We ran rigid-ion Morse (force field) on Ca3ZnO4 (Cmmm, orthorhombic) (uniaxial [001] strain of -1.6%) and found that its volume per atom is 12.5 Å^3/atom.
We ran HSE06 on Ru10SiGe (C2/m) and found that its volume per atom is 13.4 Å^3/atom.
When Sr3Fe2PbO9 (P-3m1) is calculated with PET-OMat-S (machine-learned potential), the volume per atom is 13.1 Å^3/atom.
When Hg3ZnTe4 (I-42m, tetragonal) is calculated with LDA, the volume per atom is 32.1 Å^3/atom.
When HfSe2BrCl (P1) is calculated with r2SCAN+D3(BJ), the volume per atom is 26.6 Å^3/atom.
When MnGe (manganese monogermanide) (P213, cubic) (under 5 GPa pressure) is calculated with PBEsol, the volume per atom is 12.1 Å^3/atom.
When CdZnSe2 (P-4m2, tetragonal) (biaxial ε∥ = -2%, (001) plane) is calculated with Stillinger-Weber (force field), the volume per atom is 24.6 Å^3/atom.
When zinc blende SiGe (F-43m, cubic) (biaxial ε∥ = +1%, (110) plane) is calculated with PBEsol, the volume per atom is 21.6 Å^3/atom.
We ran HISS+SOC on HfAlC2 (P4/mmm, tetragonal) and found that its volume per atom is 11.3 Å^3/atom.
When Co2RhAl (P4/mmm, tetragonal) is calculated with r²SCAN, the volume per atom is 12.5 Å^3/atom.
When InBiO2 (R-3m, rhombohedral) is calculated with r²SCAN, the volume per atom is 16.8 Å^3/atom.
We ran LAK on Si3GeSn2 (P3m1, trigonal) and found that its volume per atom is 26.3 Å^3/atom.